ωB97X-D3(BJ) predicts that gaseous Sc(vinyl)3⁺ (doublet, rearranged, cation of: trivinylscandium) has a charge on the Sc atom from Hirshfeld population analysis (HPA) of 0.75 e and a Hirshfeld ρ<sub>s</sub>(Sc) of 0.38.